DFT results

Task: estimate the r2SCAN meta-GGA result for LaPtPd$_{2}$Ga$_{2}$ [Cmmm] (-1.2% biaxial strain in the (010) plane).
Answer: mean density of states in a window of roughly ±0.2 eV centred on E$_{F}$ 0.454 states/eV per atom, ΔE vs. the undeformed cell 4.329 meV per atom and average in-plane stress (tensile positive) -3.156 GPa